Calculations on Ir/Al(111) (single adatom, B step, triangular microfacet) with r²SCAN+rVV10 (remark: this method missed its lab check on barriers; the adatom is metastable, as it's lower once it enters or rearranges the surface; it may sink or react before it hops) yield a terrace hopping barrier, upper terrace of 0.264 eV and a barrier to adatom hopping along the ascending step edge, on the lower terrace side of 0.506 eV.